Computed values

compound & space group & method & result \\
\hline
Mn$_{2}$PtO$_{6}$ & P2$_{1}$2$_{1}$2, #18 & r2SCAN+U & mass per unit volume 7.59 g/cm^3; energy above the convex hull of competing phases 8 meV/atom \\
HoCuO$_{3}$ & Pnma, #62 & r2SCAN+U & mass per unit volume 8.63 g/cm^3; energy above the convex hull of competing phases 59 meV/atom \\
TbRe$_{4}$Ge$_{2}$ & Cmmm, #65 & r²SCAN & mass per unit volume 14.38 g/cm^3; energy above the convex hull of competing phases -28 meV/atom; electronic DOS g(E$_{F}$) 0.56 per eV per atom \\
Ba$_{2}$HgGe & Fm$\bar{3}$m, #225 & r²SCAN & mass per unit volume 6.62 g/cm^3; cohesion energy 2.74 eV atom⁻¹; electronic DOS g(E$_{F}$) 0.04 per eV per atom \\
Ni2PdSn4 & R-3m & r²SCAN & mass per unit volume 8.69 g/cm^3; energy above the convex hull of competing phases 2 meV/atom; cohesion energy 4.04 eV atom⁻¹; electronic DOS g(E$_{F}$) 0.31 per eV per atom \\
MgRuSe$_{4}$ & Pna2$_{1}$, #33 & r²SCAN & mass per unit volume 6.11 g/cm^3; cohesion energy 3.69 eV atom⁻¹ \\
Ni$_{2}$Be$_{6}$Si & I4$_{1}$/amd, #141 & r²SCAN & mass per unit volume 4.35 g/cm^3; energy above the convex hull of competing phases 40 meV/atom; cohesion energy 4.34 eV atom⁻¹; electronic DOS g(E$_{F}$) 0.15 per eV per atom \\
Ca$_{2}$C$_{12}$HF & P$\bar{6}$m2, #187 & r²SCAN & mass per unit volume 2.49 g/cm^3; energy above the convex hull of competing phases 75 meV/atom; cohesion energy 6.60 eV atom⁻¹; electronic DOS g(E$_{F}$) 0.18 per eV per atom \\
Zn$_{4}$PtO$_{5}$ & P4$_{2}$/mmc, #131 & r²SCAN & mass per unit volume 7.40 g/cm^3; energy above the convex hull of competing phases 45 meV/atom; cohesion energy 3.95 eV atom⁻¹; electronic DOS g(E$_{F}$) 0.07 per eV per atom \\
Ag2InGaTe4 & I-4 & r2SCAN+rVV10 & mass per unit volume 5.95 g/cm^3; energy above the convex hull of competing phases 2 meV/atom; cohesion energy 3.07 eV atom⁻¹ \\
NbC$_{6}$ & R$\bar{3}$m, #166 & r²SCAN & mass per unit volume 4.91 g/cm^3; energy above the convex hull of competing phases 868 meV/atom; cohesion energy 6.76 eV atom⁻¹; electronic DOS g(E$_{F}$) 0.16 per eV per atom \\
Zn3FeTi4O12 & R3 & r²SCAN & mass per unit volume 5.13 g/cm^3; energy above the convex hull of competing phases 43 meV/atom; cohesion energy 5.70 eV atom⁻¹ \\